DFT results

LDA run on cubic TiMo2Mn (space group F-43m), neutral titanium on the manganese site (TiMn), 32-site supercell, all Δμ = 0 relative to the elemental phases (remark: doubtful: it includes the strain energy of another functional's geometry) finished: defect formation energy = -0.23 eV
TM run on orthorhombic Sb2SeTe2 (space group Pnma), neutral selenium self-interstitial (Se_i), 40-site supercell, all Δμ = 0 relative to the elemental phases (remark: doubtful: it includes the strain energy of another functional's geometry) finished: defect formation energy = 0.23 eV
rev-vdW-DF2 run on 1T-PtSe2 (space group P-3m1), neutral Se-on-Pt antisite, 27-atom cell, Pt-rich finished: defect formation energy = 2.18 eV
MACE-MPA-0 (machine-learned potential) run on Pd4AuZn5 (space group P4/mmm), neutral Zn vacancy (site 2 of 3), 40-atom cell, from the pure elements finished: defect formation energy = 1.01 eV
HSE06 run on hexagonal Ti4GeC2P (space group P-6m2), neutral carbon self-interstitial (C_i), 32-site supercell, all Δμ = 0 relative to the elemental phases (remark: doubtful: it includes the strain energy of another functional's geometry) finished: defect formation energy = 2.37 eV
WC run on triclinic Sn5Ge3Si4 (space group P1), neutral germanium vacancy (VGe) (next to 2 Si and 2 Sn), 24-site supercell, all Δμ = 0 relative to the elemental phases (remark: doubtful: it includes the strain energy of another functional's geometry) finished: defect formation energy = 1.04 eV
MACE-MPA-0 (machine-learned potential) run on tetragonal CaPt4Ge2 (space group P42/mnm), neutral germanium self-interstitial (Ge_i), 28-site supercell, all Δμ = 0 relative to the elemental phases finished: defect formation energy = 1.96 eV
PET-OMat-S (machine-learned potential) run on cubic Cr2Ru (space group Fd-3m), neutral chromium on the ruthenium site (CrRu), 24-atom supercell, Cr-rich conditions finished: defect formation energy = 0.80 eV
SevenNet-l3i5 (machine-learned potential) run on monoclinic Sr2CaPbTe4 (space group P2/m), neutral oxygen interstitial (O_i), 32-site supercell, all Δμ = 0 relative to the elemental phases finished: defect formation energy = -1.53 eV
PET-OMat-S (machine-learned potential) run on tetragonal V7Ir (space group I4/mmm), neutral iridium vacancy (Vac_Ir), 32-atom supercell, V-rich conditions finished: defect formation energy = 2.73 eV
PBEsol run on SrPd2GaSn (space group P4/nmm), neutral Pd vacancy (4-fold site), 30-atom cell, from the pure elements finished: defect formation energy = 1.13 eV
HSE06 run on cubic RuPdGa2 (space group Fm-3m), neutral gallium on the ruthenium site (GaRu), 32-site supercell, all Δμ = 0 relative to the elemental phases (remark: doubtful: it includes the strain energy of another functional's geometry) finished: defect formation energy = 1.92 eV
PET-OMAD-S (machine-learned potential) run on BaPtZn3 (space group I4mm), neutral Pt vacancy, 25-atom cell, from the pure elements finished: defect formation energy = 1.77 eV
PET-OMat-S+D3(BJ) (machine-learned potential) run on trigonal Sb3Te2S (space group P-3m1), neutral tellurium vacancy (VTe) (site 1 of 2), 48-site supercell, all Δμ = 0 relative to the elemental phases finished: defect formation energy = 1.48 eV
BLYP run on MgSc2ZrO (space group P4/mmm), neutral Sc vacancy, 40-atom cell, from the pure elements (remark: doubtful: it includes the strain energy of another functional's geometry) finished: defect formation energy = 1.30 eV
MACE-MPA-0 (machine-learned potential) run on orthorhombic Ag6Cu5Al (space group Amm2), neutral silver vacancy (VAg) (next to 6 Ag and 6 Cu), 36-site supercell, all Δμ = 0 relative to the elemental phases finished: defect formation energy = 0.84 eV